First-principles data

Pd₃Ta₃Te₁₄ in P2₁/m, #11 by r2SCAN+rVV10 => DOS(E_F) 0.34 per eV per atom
Am₂Cl₈Cs₃ in P-1, #2 by r2SCAN+rVV10 => E_form -2.43 eV per atom
Mg16InAl12 in Cm by DFT-r2SCAN => stiffness matrix element C46 -1.4 GPa
Ca2Pd5Ge2 in P4/mmm by DFT-r2SCAN => DOS(E_F) 0.50 per eV per atom
La3Mg2Pd4 in C2/m by DFT-r2SCAN => real part ε_1 of the complex permittivity for 633 nm light -5.4, ε″(633 nm) 13
Y2ScZrP4 in P2/m by DFT-r2SCAN => mean Y Bader volume 14.7 Å^3, mean Sc Bader volume 10.8 Å^3, mean Zr Bader volume 13.8 Å^3, mean P Bader volume 27.7 Å^3
Ti5ZnIn4 in P4/mmm by DFT-r2SCAN => DOS(E_F) 0.51 per eV per atom
AlCaCl₅ in C2/c, #15 by r2SCAN+SOC => valence-band spin splitting 0.00 meV, α (VB spin splitting) 0.00 eV Å, conduction-band spin splitting 0.00 meV, spin-splitting parameter α of the conduction band 0.00 eV Å
Pd9AuTe2 in P4/mmm by DFT-r2SCAN => cell volume per atom 16.3 Å³/atom
CuLa₂Mg₄Rh in Amm2, #38 by DFT-r2SCAN => V_zz at the Rh nucleus 14.7 ×10²¹ V/m², EFG asymmetry parameter η at the Rh site 0.57, V_zz at the Cu nucleus 5.77 ×10²¹ V/m², EFG asymmetry parameter η at the Cu site 0.29, magnitude of the Cu quadrupole coupling constant 30.7 MHz, highest Cu NQR frequency 15.6 MHz
NO₄Y in Aem2, #39 by r2SCAN+rVV10 => V_zz at the Y nucleus 5.25 ×10²¹ V/m², EFG asymmetry parameter η at the Y site 0.02, V_zz at the N nucleus 1.23 ×10²¹ V/m², EFG asymmetry parameter η at the N site 0.60, magnitude of the N quadrupole coupling constant 0.609 MHz, highest N NQR frequency 0.548 MHz
Co₂LaO₅Ra in C2/m, #12 by r2SCAN+U => total magnetic moment per atom 0.11 μB per atom